Simulation summary

* Hf4Co7Ge6 (Im-3m): r2SCAN root-mean-square displacement of Hf along one axis at 298 K 0.069 Å, root-mean-square displacement of Co along one axis at 298 K 0.064 Å, root-mean-square displacement of Ge along one axis at 298 K 0.064 Å
* half-Heusler BiLuNi, calculated at 300 K: r2SCAN lattice thermal conductivity (k_L) 13 W m-1 K-1, lattice contribution to thermal conductivity in the isotopically pure limit 13 W m-1 K-1, κ_lat (grain size 100 nm) 7.5 W m-1 K-1, phonon thermal diffusivity 7.0 mm²/s, constant-volume heat capacity 1.88 MJ/(m³ K), specific-heat-weighted anharmonic phonon linewidth in percent of frequency 0.79